{"compound": "4H-SiC", "space_group": "P63mc", "system": "Rh on Si's site, 4H polytype, charge -2, spin 3/2, on the hexagonal site of Si, about C3v symmetry, nucleus: Rh with 4 C at 2.07 to 2.09 Å, part of the defect and with the most spin", "method": "PBEsol on HSE06 geometries", "remark": "transition-metal guests' couplings missed their lab check; the orbital term is left out, and may be large", "A_iso(¹⁰³Rh) [MHz]": 8.29, "anisotropic ¹⁰³Rh hyperfine constant b (A∥ = a + 2b) [MHz]": 0.29}